DFT results

Compound; Case; Theory; Remark; Vertical distance between the outermost film cations and the electrode's surface plane [Å]; Vertical buckling in the electrode's terminating layer at the interface [Å]; Bader charge per unit area of the electrode half nearer the interface [e/nm²]; Bader atomic charge averaged over the film's outermost O atoms [e]; max. height of film O above the film's terminating cation layer [Å]
a shorted capacitor of polar (Pca21) HfO2 (001) between Mo(110) electrodes; 8 cation planes thick, bcc Mo strained to fit the film, abrupt single-domain model, polarization counted from cubic fluorite, with 1 O removed for each outermost cation at its top interface, polarized away from the top interface, at the interface that the polarization points toward; r2SCAN+rVV10; not checked against measurements; 2.56; 0.40; -0.23; -1.26; 0.84
orthorhombic (Pca2_1) ZrO₂(001) ferroelectric capacitor with W(110) electrodes at zero bias; 8 cation planes thick, bcc W strained to fit the film, abrupt single-domain model, polarization counted from cubic fluorite, with 1/2 O added and 1/2 H added for each outermost cation at its top interface, polarized away from the top interface, at the interface that the polarization points toward; r2SCAN+rVV10; not checked against measurements; 2.55; 0.34; -0.02; -1.26; 0.93